DFT results

HSE06 hybrid DFT gives monoclinic Pt₄IrCo (C2/m) (remark: doubtful) an enthalpy of mixing ΔH_mix from the Immm end members IrPt₂ and CoPt₂ of -62.42 meV/atom.